Simulation summary

solid Ti(C8H13O3)2(OiPr)2 (C8H13O3 has SMILES CC([O-])=CC(=O)OC(C)(C)C), molecular crystal, space group C2/c, 2 formula units per primitive cell, hypothetical packing copied from the Zr analogue, an ordered model of a disordered crystal; r2SCAN+rVV10//rev-vdW-DF2 (remark: the same calculation in rev-vdW-DF2 missed its lab check on differences between like compounds); static energy of sublimation ΔE_sub, phonons and molecular vibrations excluded: 131.0 kJ/mol; Δ_subH at 298 K (approximated by static Δ_subE − 2RT): 126.1 kJ/mol
formation of NbI5(g) from 1/2 Nb2I10(s), molecular crystal, SG P-1, 1 f.u./primitive cell; PBE0-D4//rev-vdW-DF2 (remark: the same calculation in rev-vdW-DF2 missed its lab check on differences between like compounds); static energy of sublimation ΔE_sub, phonons and molecular vibrations excluded: 148.1 kJ/mol; molar enthalpy of sublimation at T = 298 K: 143.2 kJ/mol
sublimation 1/2 Zn2(C10H24N3O)2(Me)2(s) → ZnC11H27N3O(g) (C10H24N3O has SMILES CN(C)CC([O-])(CN(C)C)CN(C)C), molecular solid crystallizing in P21/c, primitive cell containing 2 formula units; rev-vdW-DF2 (remark: this method missed its lab check on differences between like compounds; this functional's sublimation energies depend on the pseudopotentials); static energy of sublimation ΔE_sub, phonons and molecular vibrations excluded: 147.0 kJ/mol; molar enthalpy of sublimation at T = 298 K: 141.6 kJ/mol
solid Gd(iPr-guan)3, molecular solid crystallizing in P-1, primitive cell containing 2 formula units; r2SCAN-D4//rev-vdW-DF2 (remark: the same calculation in rev-vdW-DF2 missed its lab check on differences between like compounds); static energy of sublimation ΔE_sub, phonons and molecular vibrations excluded: 132.4 kJ/mol; molar enthalpy of sublimation at T = 298 K: 129.1 kJ/mol; van der Waals (D4) contribution to the static-lattice sublimation energy: 100.7 kJ/mol
solid V(thd)2O, molecular crystal, space group P21, 2 formula units per primitive cell, an ordered model of a disordered crystal; rev-vdW-DF2 (remark: this method missed its lab check on differences between like compounds; this functional's sublimation energies depend on the pseudopotentials); static energy of sublimation ΔE_sub, phonons and molecular vibrations excluded: 149.1 kJ/mol; Δ_subH at 298 K (approximated by static Δ_subE − 2RT): 144.1 kJ/mol; energy cost of breaking up the lattice into free molecules without geometry relaxation: 161.9 kJ/mol; energy change on relaxing an isolated molecule from its crystal geometry: -12.8 kJ/mol
solid Cu(C14H28N3OS)2 (C14H28N3OS has SMILES CC(C)N(C(=O)N=C([S-])N(C(C)C)C(C)C)C(C)C), molecular crystal, SG P-1, 1 f.u./primitive cell; rev-vdW-DF2 (remark: this method missed its lab check on differences between like compounds; this functional's sublimation energies depend on the pseudopotentials); static energy of sublimation ΔE_sub, phonons and molecular vibrations excluded: 209.0 kJ/mol; molar enthalpy of sublimation at T = 298 K: 206.5 kJ/mol; energy cost of breaking up the lattice into free molecules without geometry relaxation: 213.8 kJ/mol; energy change on relaxing an isolated molecule from its crystal geometry: -4.8 kJ/mol
sublimation Al2(C6H14NO)2(Me)4(s) → Al2(C6H14NO)2(Me)4(g) (C6H14NO has SMILES CNCC(C)(C)C[O-]), molecular solid crystallizing in P21/c, primitive cell containing 2 formula units; r2SCAN-D4//rev-vdW-DF2 (remark: the same calculation in rev-vdW-DF2 missed its lab check on differences between like compounds); static energy of sublimation ΔE_sub, phonons and molecular vibrations excluded: 134.9 kJ/mol; Δ_subH at 298 K (approximated by static Δ_subE − 2RT): 129.9 kJ/mol; van der Waals (D4) contribution to the static-lattice sublimation energy: 78.5 kJ/mol
solid Ru(C5Me5)(C11H11) (C11H11 has SMILES Cc1ccc(C)[c-]2cccc12), molecular solid crystallizing in P21/c, primitive cell containing 4 formula units; rev-vdW-DF2 (remark: this method missed its lab check on differences between like compounds; this functional's sublimation energies depend on the pseudopotentials); static energy of sublimation ΔE_sub, phonons and molecular vibrations excluded: 122.0 kJ/mol; Δ_subH at 298 K (approximated by static Δ_subE − 2RT): 117.1 kJ/mol; energy cost of breaking up the lattice into free molecules without geometry relaxation: 125.7 kJ/mol; energy change on relaxing an isolated molecule from its crystal geometry: -3.7 kJ/mol